Calculated properties

cubic BaTiO3 in Pm-3m, +2% biaxial strain in the (001) plane by WC => calculated electronic band gap 1.6 eV; vs experiment: unstrained BaTiO3 (Pm-3m): band gap 3.41 eV (thermal gap from high-temperature equilibrium conductivity (above 600 C), conductivity minimum vs PO2)